DFT results

SCAN predicts that tetragonal SiGe2C5 (I-42m) has an E_mix (ref. Si3Ge and GeC3, both P-4m2) of -277.9 meV/atom.